We ran DFT (r2SCAN) on NaFeMoO5 (C2/c) and found that its net moment is 0.0 μB per atom.
When Li2V3O7 (P1) is calculated with hybrid DFT (HSE06), the net moment is 0.0 μB per atom.
When GaAlN2 (P3m1) is calculated with DFT-PBE, the density is 4.62 g/cm³, the energy above competing phases is 6 meV/atom and the cohesive energy is 5.05 eV/atom.
When CaTl2As2 (R-3m) is calculated with r2SCAN+rVV10, the volume is 28 Å³ per atom.
When BaAlSiH (Pmn2_1) is calculated with r2SCANh, the net moment is 0.0 μB per atom.
We ran DFT (r2SCAN) on NaPtCd2 (Fm-3m) and found that its density is 9.87 g/cm³, its cohesive energy is 2.53 eV/atom and its states at Fermi level is 0.33 per eV per atom.
When LiFe3O5 (P2_1) is calculated with DFT (r2SCAN), the density is 3.64 g/cm³ and the cohesive energy is 5.03 eV/atom.
We ran r2SCAN+rVV10 on KNaMn2O4 (C2/m) and found that its largest atomic moment is 3.14 μB, its magnetisation is 0.00 T and its lead of parallel spins over the best other order is -78 meV per magnetic atom.
When CeRhCu (Pnma) is calculated with DFT (r2SCAN), the density is 9.27 g/cm³, the energy above competing phases is 19 meV/atom, the cohesive energy is 4.95 eV/atom and the states at Fermi level is 0.92 per eV per atom.
We ran DFT (r2SCAN) on Mn3Fe5As4 (P4mm) and found that its density is 7.13 g/cm³, its energy above competing phases is 23 meV/atom, its cohesive energy is 3.93 eV/atom and its states at Fermi level is 0.41 per eV per atom.
We ran DFT (r2SCAN) on strontium perchlorate (Sr(ClO4)2) (C2/m) and found that its calculated band gap is 6.2 eV.
We ran hybrid DFT (HSE06) on LuZnScTe4 (C2/m) and found that its calculated band gap is 1.2 eV.